ωB97M-V//r2SCAN+rVV10 predicts that the ligand transfer F* + SiCl4 → Cl* + SiFCl3, which hands Cl to a top Al atom (originally bonded to 5 F) on α-AlF3 (11-20) (1.39 nm² cell) (remark: r2SCAN+rVV10 missed its lab check on barriers; a more strongly bound state lies off this path) has a max_(i<j) (Ej − Ei) along the reaction path, including desorption of 0.57 eV.
rev-vdW-DF2//r2SCAN+rVV10 gives the reaction O-H* + ZrCp(NMe2)3 → O-Zr(C5H5)(NMe2)2* + HNMe2 (first ligand exchange) on Ge(100)-(2×1), OH + H on every dimer, non-alternating (all OH on the same side of the dimer row) (1.28 nm² cell) (remark: r2SCAN+rVV10 missed its lab check on barriers; no saddle was found; the barrier from the intact adsorbed state is unknown) a ΔE‡_overall, largest rise from any state to a subsequent one, desorption step included of 0.67 eV.
BEEF-vdW on rescaled rev-vdW-DF2 geometries predicts that C diffusion into the Al-terminated Al3Ta(110) surface (1.4 C atoms/nm², from its most stable site on the surface to that up to 2.15 Å deep) (remark: not checked against measurements) has an energy barrier for the entire pathway, neglecting zero-point vibrational energy of 1.17 eV.
rev-vdW-DF2 predicts that inward N diffusion at stepped Ir(211) (the most weakly bound atom of an adsorbed layer of 5.5 N atoms/nm² (4 per cell), with the others left on the surface, from its most stable site on the surface to that up to 2.15 Å deep) (remark: not checked against measurements; metastable, as a structure with two adatoms bonded lies lower) has an energy barrier for the entire pathway, neglecting zero-point vibrational energy of 2.06 eV, a barrier zero-point correction ΔZPE of -0.01 eV and a frequency prefactor evaluated at 300 °C of 3.8e+12 s⁻¹.